Simulation summary

cubic HfPdAl (#216) | PBEsol | density 8.948 g/cm³ | mean distance to the nearest neighbour 2.659 Å | lattice constant a 6.140 Å | mean distance from the Pd site to its 8 nearest neighbours 2.659 Å